DFT results

WTeBr4 (No. 79) by HSE06 with spin-orbit coupling -> E_g^dir − E_g (HSE06+SOC) 0.11 eV, HSE06 VBM valley splitting 29 meV
Bi2CdSnO6 (No. 146) by HSE06 with spin-orbit coupling -> E_g^dir − E_g (HSE06+SOC) 0.09 eV, HSE06 VBM valley splitting 9 meV
PbHg2SeS2 (C2) by HSE06 with spin-orbit coupling -> E_g^dir − E_g (HSE06+SOC) 0.59 eV, HSE06 VBM valley splitting 52 meV
RbZn4As3 (No. 123) by HSE06 with spin-orbit coupling -> E_g^dir − E_g (HSE06+SOC) 0.00 eV, HSE06 VBM valley splitting 0.000 meV